DFT results

r2SCAN+rVV10 gives Mg$_2$Pd (#227) a magnetic moment of 0.00 μB/atom.